Simulation summary

NiPtCo6 in P4/nmm was studied in EAM (force field) (remark: without LO-TO splitting), where its maximum zone-center phonon frequency (no LO-TO splitting) equals 306 cm⁻¹. Hg7Cu in Fmmm was studied in PET-OMat-S (machine-learned potential) (remark: without LO-TO splitting), where its maximum zone-center phonon frequency (no LO-TO splitting) equals 128 cm⁻¹. BeCd3Te3S in R3m was studied in PBEsol (remark: without LO-TO splitting), where its maximum zone-center phonon frequency (no LO-TO splitting) equals 468 cm⁻¹. Within MACE-MPA-0 (machine-learned potential), La3AuN3 in P4/mmm (remark: without LO-TO splitting) is found to have a maximum zone-center phonon frequency (no LO-TO splitting) of 456 cm⁻¹.